Computed values

r²SCAN predicts that Na2AgScCl6 (R-3, rhombohedral) has an E_form of -1.9 eV/atom.